DFT results

| crystal | space group | case | functional | remark | result |
|---|---|---|---|---|---|
| MAX-phase Ta2GaC | - | O_{C} center, 1-in-8 replacement | MACE-MPA-0 (machine-learned potential) | - | substitution energy E_sub -1.07 eV |
| LaSeO3F | P-1 | (010) facet, slab thickness = 13.4 Å | HSEsol | doubtful: it includes the strain energy of another functional's geometry | surface energy σ 0.58 J m⁻² |
| TiV2MoN4 | P3m1 | neutral Mo vacancy, 32-atom cell, from the pure elements | DFT-r2SCAN | - | formation energy E_f 2.57 eV |
| HfNbN2 | P-6m2 | Bi_{Nb} center (site 1 of 2), 1-in-12 replacement | MS0 | - | DOS within ~0.4 eV of E_F 0.286 states/eV per atom |